Calculated properties

ZB gallium arsenide, Ga–H defect pair (Ga_{As}–H_{i}), charge 0, spin 1/2, about Cs symmetry, nucleus: As with 4 Ga at 2.43 to 2.46 Å, 3.87 Å from the atom with the most spin; r2SCAN on HSE06 geometries (remark: the isotropic part lacks core polarization; in a test radical the isotropic part was over 25% off the all-electron value); isotropic ⁷⁵As hyperfine coupling a 47.8 MHz; axial ⁷⁵As hyperfine coupling b (A∥ = a + 2b) 23.2 MHz
HfC [Fm-3m], interstitial Os; DFT (r2SCAN) (remark: not checked against measurements); solution energy (against bulk Os) 9.48 eV
added fluorine atom in amorphous Ti42C17N41, mean over cells; r2SCAN on a learned potential's geometries (remark: a learned potential made the glass); mean hop length along the easiest endless path 1.5 Å
GaN(10-10), with one NH2 on each top Ga and one H on each top N, after adsorbing 6.1 HF per nm², removal of one surface atom as GaF3(g), 0.99 nm² cell; HSE06//r2SCAN+rVV10 (remark: not checked against measurements; an upper bound); removal energy (at the easiest site found, with any ligands taken from the surface) 4.05 eV